DFT results

| formula | symmetry | system | method | result |
|---|---|---|---|---|
| CsAg2VO4 | I-42m | - | r2SCAN+rVV10 | electron density-of-states effective mass 1.48 m₀; density of states effective mass of holes mdh 1.56 m₀; smallest splitting between the lowest and next conduction bands near the conduction band minimum 1.00 eV; electron effective mass in the lightest direction 0.83 m₀; heaviest principal electron mass 1.06 m₀; energy separation between the CBM and the opposite-spin conduction band edge 0.00 eV |
| tantalum cobalt silicide (Ta2Co3Si) | R-3m | - | r²SCAN | volume 12.5 Å^3/atom |
| yttrium carbide (Y4C7) | P21/c | - | HSE06 | theoretical direct band gap 1.24 eV; theoretical band gap with SOC 1.19 eV; crystal density 4.62 g/cc; energy above the convex hull of competing phases -34 meV atom⁻¹ |
| Ag8MnGa7O8S8 | P1 | - | r²SCAN | volume 18.5 Å^3/atom |
| Li2MgF4 | Fd-3m | - | r2SCAN+rVV10 | theoretical Eg 8.02 eV |
| Zn16ReP7N24 | P1 | - | r2SCANh | volume 10.7 Å^3/atom |
| HfTaW2C4 | P-3m1 | - | r²SCAN | formation energy per atom -0.41 eV per atom |
| Ti3Fe9Al4 | P4/mmm | (110) surface | r²SCAN | surface energy 2.02 J/m2 |
| calcium yttrium telluride (CaY2Te4) | Pnma | - | r2SCAN+rVV10 | crystal density 4.68 g/cc; energy above the convex hull of competing phases 179 meV atom⁻¹; cohesive energy per atom 4.56 eV per atom |
| chalcopyrite LiGaTe2 | I-42d | (102) surface | r²SCAN | surface energy 0.35 J/m2 |
| La3Ga5GeO14 | P321 | (20-21) surface | r²SCAN | surface energy 1.20 J/m2 |
| AuGaO2 | R-3m | - | r²SCAN | formation energy per atom -1.33 eV per atom |
| ordered Ga0.5Al0.5Ge0.5Si0.5Se | R-3m | - | r2SCAN+rVV10 | magnetic moment 0.00 μ_B/atom |
| scandium hafnium zirconium nitride (ScHfZr2N4) | R-3m | - | r²SCAN | crystal density 8.15 g/cc; energy above the convex hull of competing phases 31 meV atom⁻¹; cohesive energy per atom 7.12 eV per atom; total DOS at the Fermi energy 0.29 per eV per atom |
| calcium yttrium boride (CaY7B16) | P6/mmm | Ca as a dilute alloying solute | r²SCAN | dopant solution energy 1.34 eV; dissolution energy per dopant atom at saturation 1.34 eV; impurity relaxation volume Ω_rel 0.2 Å3; Eb (solute–vacancy) 0.20 eV |
| Nd11As12Se11 | Pm | - | r²SCAN | volume 24.3 Å^3/atom |